Calculated properties

r2SCAN gives Li4NiHg2Sn (R3m) (+0.8% uniaxial strain along [0001]) a mean transverse normal strain of -0.157 %.